Computed values

a single Co adatom on Cu(100) with Pb in a quarter of its top layer | r²SCAN+rVV10 (remark: this method missed its lab check on metal adatoms; the adatom is metastable, as it's lower once it enters or rearranges the surface; the added element's arrangement is assumed) | adsorption energy relative to the free atom (negative = bound) -3.058 eV
one Co adatom on the Al(111) surface biaxially compressed by 1.5% | r²SCAN+rVV10 (remark: this method missed its lab check on metal adatoms; the adatom is metastable, as it's lower once it enters or rearranges the surface; functionals disagree on its spin) | adsorption energy relative to the free atom (negative = bound) -3.148 eV
Si_1 on W(100) | DFT (PBEsol) (remark: not checked against measurements) | adsorption energy relative to the free atom (negative = bound) -7.272 eV
single adsorbed copper atom on (111)-oriented silver strained 3% in biaxial tension | DFT (PBEsol) (remark: the same calculation in r2SCAN+rVV10 missed its lab check on metal adatoms) | adsorption energy relative to the free atom (negative = bound) -2.736 eV